According to r2SCAN, tetragonal Ti₄Mn₃Fe intermetallic (P4/mmm) has a volume of 14 Å3/atom.
At the r²SCAN+rVV10 shifted to the HSE06 gap level, monoclinic NH₄PO₂N₂H₄ (P2₁/c) shows a lowest photon energy with direct absorption coefficient α_dir ≥ 1 μm⁻¹ of 7.20 eV, a calculated absorption onset relative to the band gap of 0.85 eV, a lowest photon energy with direct absorption coefficient α_dir ≥ 10 μm⁻¹ of 8.17 eV, an α_dir(589 nm) of 0.00 per μm and an ideal solar cell efficiency for a 0.5 μm thick absorber with direct absorption only of 0.0 %.
According to r²SCAN+rVV10, orthorhombic KAuThSe₃ (potassium gold thorium selenide) (Cmcm) has a formation energy from the elements of -1.5 eV/atom.
At the r²SCAN+rVV10 level, monoclinic C₁₄H₁₀F₂N₂O₂ (P2₁/c) shows an average electron effective mass of 1.60 m_0.
At the r2SCAN level, monoclinic AuPO₄ (C2/c) shows a G-modulus of 18.5 GPa, a Young's modulus E of 46.7 GPa, a negative ratio of transverse to axial strain of 0.26, a ρ_calc of 5.70 g/cm³, a K of 24.6 GPa and a universal anisotropy index A^U of 12.
According to r²SCAN+U+rVV10, monoclinic ZnInVCl₆ (zinc indium vanadium chloride) (C2) has a NN V–Cl separation of 2.36 Å, a NN Zn–Cl separation of 2.43 Å and a NN In–Cl separation of 3.07 Å.
At the r²SCAN+U level, trigonal Mg₂MnO₃ (magnesium manganese oxide) (P-3m1) shows a Pugh ratio (K/G) of 1.55, a compressional wave velocity of 8.45 km/s, a transverse wave speed c_T of 4.98 km/s, a Debye-averaged speed of sound of 5.51 km/s, a T_Debye of 766 K and an amorphous limit of the lattice thermal conductivity of 2.2 W/mK.
At the r2SCAN level, orthorhombic MgSc₂Se₃ (magnesium scandium selenide) (Immm) shows a real part of the dielectric function at 633 nm of -1.2 and an imaginary part of the relative permittivity at 633 nm of 2.1.